* monoclinic ZrCu (space group #11): r2SCAN principal EFG component V$_{zz}$ at the Zr site -4.47 ×10²¹ V/m², η$_Q$(Zr) 0.58, absolute value of the nuclear quadrupole coupling constant of zirconium 19.0 MHz, highest NQR transition frequency for Zr 5.39 MHz, principal EFG component V$_{zz}$ at the Cu site 5.03 ×10²¹ V/m², η$_Q$(Cu) 0.06
* La2IrPt3Ge4 (space group P-4m2): r2SCAN ΔH$_f$ -1.0 eV/atom